Calculated properties

compound & space group & case & method & remark & substitution energy [eV] \\
\hline
hexagonal ordered Hf0.5Zr0.5As0.5P0.5 & P63mc & point defect Na_Zr, 1 in 8 & OFR2 & doubtful: it includes the strain energy of another functional's geometry & 2.52 \\